NbPt2Ge3 (space group Pm) / PBEsol+DMFT / largest local d moment surviving at long times in the paramagnet: 0.081 μ_B / maximum equal-time d-shell moment: 1.737 μ_B / quasi-particle mass in units of the bare band mass: 1.052
LaNiO4 (space group P-1), +2% uniaxial strain parallel to [001] / PBEsol+DMFT / largest local d moment surviving at long times in the paramagnet: 1.056 μ_B / maximum equal-time d-shell moment: 1.362 μ_B
TiMoGe2Si2 (space group Amm2), -2% uniaxial strain parallel to [001] / PBEsol+DMFT / largest local d moment surviving at long times in the paramagnet: 0.148 μ_B / maximum equal-time d-shell moment: 1.729 μ_B / quasi-particle mass in units of the bare band mass: 1.101
TaVSi2SbP (space group P4mm) / PBEsol+DMFT / largest local d moment surviving at long times in the paramagnet: 0.133 μ_B / maximum equal-time d-shell moment: 1.816 μ_B / quasi-particle mass in units of the bare band mass: 1.120
TiSe2Cl2 (space group P-1) / PBEsol+DMFT / largest local d moment surviving at long times in the paramagnet: 0.032 μ_B / maximum equal-time d-shell moment: 1.398 μ_B
Ba2RuInO6 (space group Fm-3m), +1.5% biaxial strain in the (111) plane, other dimensions held / PBEsol+DMFT (remark: not the ground state) / largest local d moment surviving at long times in the paramagnet: 2.385 μ_B / maximum equal-time d-shell moment: 2.697 μ_B
W4MoC4 (space group I4/m), lattice fixed to that of Ta4MoC4 / PBEsol+DMFT / largest local d moment surviving at long times in the paramagnet: 0.131 μ_B / maximum equal-time d-shell moment: 1.761 μ_B / quasi-particle mass in units of the bare band mass: 1.039
Na3CrH6 (space group R-3) / PBEsol+DMFT / largest local d moment surviving at long times in the paramagnet: 3.283 μ_B / maximum equal-time d-shell moment: 3.460 μ_B
Hf2Cr3Pt (space group R-3m) / PBEsol+DMFT / largest local d moment surviving at long times in the paramagnet: 0.473 μ_B / maximum equal-time d-shell moment: 2.085 μ_B / quasi-particle mass in units of the bare band mass: 1.358
W3VCN (space group Imm2), +1.5% biaxial strain in the (010) plane / PBEsol+DMFT / largest local d moment surviving at long times in the paramagnet: 0.158 μ_B / maximum equal-time d-shell moment: 1.805 μ_B / quasi-particle mass in units of the bare band mass: 1.123
Nb6C3N2 (space group C2/m) / PBEsol+DMFT / largest local d moment surviving at long times in the paramagnet: 0.084 μ_B / maximum equal-time d-shell moment: 1.661 μ_B / quasi-particle mass in units of the bare band mass: 1.076
CdMnSe2 (space group Pmm2) / PBEsol+DMFT (remark: not the ground state) / largest local d moment surviving at long times in the paramagnet: 4.829 μ_B / maximum equal-time d-shell moment: 4.846 μ_B
VGe2 (vanadium digermanide) (space group P6222) / PBEsol+DMFT / largest local d moment surviving at long times in the paramagnet: 0.321 μ_B / maximum equal-time d-shell moment: 1.909 μ_B / quasi-particle mass in units of the bare band mass: 1.306
BaCu3O4 (space group Cmmm), +2% equibiaxial strain in (010) / PBEsol+DMFT / largest local d moment surviving at long times in the paramagnet: 0.464 μ_B / maximum equal-time d-shell moment: 0.912 μ_B / quasi-particle mass in units of the bare band mass: 3.181
Fe2CoPt6Ni3 (space group C2/m) / PBEsol+DMFT / largest local d moment surviving at long times in the paramagnet: 2.857 μ_B / maximum equal-time d-shell moment: 3.020 μ_B
Ca2ScRuO6 (space group Fm-3m) / PBEsol+DMFT (remark: not the ground state) / largest local d moment surviving at long times in the paramagnet: 2.287 μ_B / maximum equal-time d-shell moment: 2.612 μ_B
FePb2 (space group P42/mnm) / PBEsol+DMFT (remark: not the ground state) / largest local d moment surviving at long times in the paramagnet: 1.687 μ_B / maximum equal-time d-shell moment: 2.262 μ_B / quasi-particle mass in units of the bare band mass: 3.710
Mn3FeCo2Ni2 (space group C222) / PBEsol+DMFT / largest local d moment surviving at long times in the paramagnet: 2.174 μ_B / maximum equal-time d-shell moment: 2.814 μ_B
Co2MnNiB2 (space group Fmm2) / PBEsol+DMFT / largest local d moment surviving at long times in the paramagnet: 2.608 μ_B / maximum equal-time d-shell moment: 3.017 μ_B
RhF3 (rhodium(III) fluoride) (space group R-3c) / PBEsol+DMFT / largest local d moment surviving at long times in the paramagnet: 0.032 μ_B / maximum equal-time d-shell moment: 0.819 μ_B
Mg2V3O8 (space group P63mc) / PBEsol+DMFT / largest local d moment surviving at long times in the paramagnet: 0.719 μ_B / maximum equal-time d-shell moment: 1.585 μ_B / quasi-particle mass in units of the bare band mass: 2.299
NbPtGa (space group F-43m) / PBEsol+DMFT / largest local d moment surviving at long times in the paramagnet: 0.000 μ_B / maximum equal-time d-shell moment: 1.725 μ_B
Ti3O4 (space group I4/mmm) / PBEsol+DMFT / largest local d moment surviving at long times in the paramagnet: 0.116 μ_B / maximum equal-time d-shell moment: 1.415 μ_B / quasi-particle mass in units of the bare band mass: 1.307
PtNi4 (space group I4/m), -4.5% [110] uniaxial strain, lateral dimensions fixed / PBEsol+DMFT / largest local d moment surviving at long times in the paramagnet: 0.300 μ_B / maximum equal-time d-shell moment: 1.045 μ_B / quasi-particle mass in units of the bare band mass: 1.928